First-principles data

1. BaAl2Ti2O8 [P-3, no. 147]: HSEsol theoretical smallest direct gap 6.488 eV, hole mass (harmonic mean over directions) 3.714 m_e
2. Pb2Cd3SeTe4 [I4mm]: HSE06 theoretical band gap 0.00 eV
3. Se [C2/m], at 8 GPa: SCAN+rVV10 (remark: doubtful: the k-mesh, or the interpolation on it, may be too coarse) enthalpy relative to the R-3m structure -8.910 meV/atom
4. Gd4BiSbN4 [P4/mmm]: MACE-MPA-0 (machine-learned potential) (remark: doubtful: it relaxed to a cell whose proportions differ from the given one's by over 8%) lowest optical phonon at the zone centre (negative if imaginary) -50.37 cm⁻¹